{"formula": "monoclinic HfO2", "sg": "P21/c", "case": "N–N complex (N_O–N_O), first O site 3-coordinate by Hf, mean 2.08 Å, second O site 3-coordinate by Hf, mean 2.08 Å, spin-only moments 2 μB (charge +2) and 1 μB (charge +1)", "xc": "HISS", "remark": "the spin is unsure; such values missed their lab check", "photon energy of vertical emission on electron capture at charge +2, if radiative [eV]": 2.14, "vertical photoionisation energy for electron release from charge state +1 [eV]": 4.89}
{"formula": "α-Al2O3", "sg": "R-3c", "case": "Re on Al's site, net spin 2 μB at charge +2 and 3 μB at charge +1", "xc": "DFT-HSE06", "remark": "such energies were too low in their lab check", "photon energy of vertical emission on electron capture at charge +2, if radiative [eV]": 4.95, "vertical photoionisation energy for electron release from charge state +1 [eV]": 7.23, "vertical photoluminescence energy for hole capture at charge +1 [eV]": 0.88, "vertical absorption energy for exciting a valence band electron to the defect at charge +2 [eV]": 3.17}
{"formula": "2H-AlN", "case": "Ge–vacancy complex (Ge_Al–V_N), overall spin moment 1 μB when the defect charge is +1, 0 μB when it is 0", "xc": "DFT-HSE06", "remark": "such energies were too low in their lab check", "photon energy of vertical emission on electron capture at charge +1, if radiative [eV]": 1.39, "vertical photoionisation energy for electron release from charge state 0 [eV]": 3.00, "vertical photoluminescence energy for hole capture at charge 0 [eV]": 2.59, "vertical absorption energy for exciting a valence band electron to the defect at charge +1 [eV]": 4.20}